| Formula | Space group | Case | Functional | Remark | Result | lab value |
|---|---|---|---|---|---|---|
| ZnTe | P6_422 | uniaxial [0001] strain of +2.25%, laterally clamped | Stillinger-Weber (force field) | doubtful: it relaxed to a cell whose proportions differ from the given one's by over 8% | lowest q = 0 optical phonon frequency ν_opt (minus sign if imaginary) 52.61 cm⁻¹ | - |
| ordered AlP0.4As0.6 | I-4m2 | - | PBEsol | - | heat of formation -0.48 eV/atom | - |
| ZnGa2SeSTe2 | P1 | (100)-plane biaxial strain: -2% | PBEsol | - | strain energy 4.906 meV atom⁻¹; mean in-plane stress (negative in compression) -1.552 GPa | - |
| MgRh2NiC | P4/mmm | - | PBEsol | - | elastic constant C33 350.9 GPa; elastic constant C44 76.88 GPa; VRH Poisson's ratio 0.296; longitudinal wave velocity of the polycrystalline aggregate 6.540 km/s; polycrystalline transverse sound velocity 3.523 km/s; elastic Debye temperature θD 509.1 K | - |
| wolframite InNbO4 | - | under an applied pressure of 8 GPa | CHGNet 0.3.0 (machine-learned potential) | - | lowest q = 0 optical phonon frequency ν_opt (minus sign if imaginary) 80.95 cm⁻¹ | - |
| Nb2Pt | I4/mcm | under an applied pressure of 9 GPa | HSE06 | - | average volume per atom 16.9 A^3/atom | - |
| Sr4Cd | Pm-3m | - | PBEsol | - | heat of formation 0.01 eV/atom | - |
| AgCuAsO4 | I-4 | [100], [001] shear strain component = +3% | SevenNet-0 (machine-learned potential) | - | strain energy 0.629 meV atom⁻¹; shearing stress 0.458 GPa | - |
| Mg2CdHgZn2Te6 | P2 | (001) plane strained biaxially by +2.4%, remaining dimensions unchanged | TPSSh | - | computed bandgap energy 0.86 eV | - |
| B5N4P | I-4 | ε_[001] = +2.4%, uniaxial | GFN1-xTB (tight binding) | - | strain energy 6.271 meV atom⁻¹; uniaxial stress (tension positive) 12.01 GPa | - |
| KNaZnS2 | C2/c | - | LDA | doubtful: it includes the strain energy of another functional's geometry | heat of formation -1.09 eV/atom | - |
| ordered TiSi0.5Sn0.5 | I-4m2 | - | PBEsol | - | average volume per atom 16.5 A^3/atom | - |
| ScTaO4 | Cmmm | - | LDA | - | hole eff. mass (directional harmonic avg.) 2.039 m₀; GH 98.64 GPa; VRH-averaged elastic modulus E 257.3 GPa; VRH Poisson's ratio 0.304; longitudinal wave velocity of the polycrystalline aggregate 7.112 km/s | - |
| Mg3Zn2Te5 | I-4m2 | - | PET-OMat-S (machine-learned potential) | without LO-TO splitting | maximum zone-center phonon frequency (no LO-TO splitting) 286 cm⁻¹ | - |
| ordered Sn0.125Ge0.125Si0.75 | Pmm2 | - | HSE06 | - | maximum first-shell Ge–neighbour separation r_max 2.415 Å | - |
| Na2AgCuTe2 | P-6m2 | - | r²SCAN | - | ρ_calc 5.187 g/cm3; mean NN distance 2.883 Å; a 4.586 Å; lattice parameter c 8.306 Å; mean distance between the sodium site and the 12 closest atoms 3.365 Å | - |
| MgInCu3Ag | R3m | - | PET-OMAD-S (machine-learned potential) | without LO-TO splitting | maximum zone-center phonon frequency (no LO-TO splitting) 290 cm⁻¹ | - |
| Li6S2Se | I4/mmm | (001) plane strained biaxially by +1.5%, remaining dimensions unchanged | MN12-SX | - | computed lowest direct band-gap energy E_dir 4.199 eV | - |
| AgAuSn8 | C222 | (100)-plane biaxial strain: +1% | PBEsol | - | mean density of states in a window of roughly ±0.2 eV centred on EF 0.458 states/eV per atom; mean in-plane stress (negative in compression) 0.867 GPa | - |
| SeF4 | P2_1 | - | HSE06+D3(BJ) | doubtful: this method may have relaxed the cell to another structure than the given one | computed lowest direct band-gap energy E_dir 6.471 eV | - |
| GaSi5 | P-3m1 | - | HSE12 | - | mean density of states in a window of roughly ±0.2 eV centred on EF 0.366 states/eV per atom | - |
| 1T-PdSe2 | P-3m1 | +2% uniaxial strain along [0001] | r²SCAN | - | average transverse strain -0.291 % | - |
| FeRh4Ge3 | P4/mmm | - | PBEsol | - | heat of formation -0.29 eV/atom | - |
| GaAl6P4As3 | R3m | -2% biaxial strain in the (11-20) plane | r²SCAN | - | strain energy 9.678 meV atom⁻¹; mean in-plane stress (negative in compression) -3.657 GPa | - |
| L12 MnNi3 | Pm-3m | +1% uniaxial strain along [110] | TPSS | - | mean density of states in a window of roughly ±0.2 eV centred on EF 0.833 states/eV per atom; average electron speed at the Fermi level 3.043 10⁵ m/s; spin polarization around the Fermi energy 2.81 %; largest atomic spin magnetic moment 3.344 Bohr magnetons | unstrained MnNi3 (Pm-3m): ordered moment 3.18 μB (powder, for Mn, ordered, W = 0.905, neutron diffraction) |
| K3H2Br | P-3m1 | - | SevenNet-0 (machine-learned potential) | - | bulk modulus B0 15 GPa | - |
| ordered Cd0.4Zn0.6S0.4Se0.6 | Imm2 | (001)-plane biaxial strain: +0.5% | HSE06 | - | computed bandgap energy 2.03 eV | - |
| BaCu2GeS3Se | P1 | +1% biaxial strain in the (100) plane | r2SCAN0 | - | computed lowest direct band-gap energy E_dir 2.869 eV | - |
| RbYIn2F6 | R3 | - | PET-OMat-S (machine-learned potential) | without LO-TO splitting | maximum zone-center phonon frequency (no LO-TO splitting) 434 cm⁻¹ | - |
| Y2NbVO8 | I-4 | - | HSE06 | - | computed bandgap energy 4.61 eV | - |
| Pb2Sb2O7 | C2/m | - | PBEsol | - | lowest q = 0 optical phonon frequency ν_opt (minus sign if imaginary) 52.19 cm⁻¹; average ε∞ 5.112; directionally averaged long-wavelength refractive index 2.261 | - |
| ordered Cd0.5Mg0.5Se | P4/mmm | - | LDA | without LO-TO splitting | maximum zone-center phonon frequency (no LO-TO splitting) 189 cm⁻¹ | - |